Simulation summary

* In2AlAs2Sb (I-4m2), at 4.5 GPa: r2SCAN lowest optical-branch frequency at the BZ center (negative for an imaginary mode) 36.59 cm⁻¹, orientation-averaged phonon thermal conductivity at 300 K 9.157 W/m·K, κ_lat ⊥ c at 300 K 10.86 W/m·K, orientation-averaged phonon thermal conductivity at 300 K for isotopically pure material 9.180 W/m·K
* Zr2PdIrCu2In2 (P-4m2): PBEsol lowest optical-branch frequency at the BZ center (negative for an imaginary mode) 31.54 cm⁻¹, 300 K lattice-scattering resistivity in the basal plane 70.17 micro-ohm cm, phonon resistivity ρ_ph parallel to c at T = 300 K 67.44 micro-ohm cm, dimensionless electron–phonon coupling λ_el-ph 0.691, conduction-electron mean free path at 300 K 2.508 nm
* GaB4N3P2 (Imm2, #44): PET-MAD-S 1.6 (machine-learned potential) lowest optical-branch frequency at the BZ center (negative for an imaginary mode) 107.9 cm⁻¹
* Ta2VSiC4 (P3m1): MACE-MPA-0 (machine-learned potential) lowest optical-branch frequency at the BZ center (negative for an imaginary mode) 47.63 cm⁻¹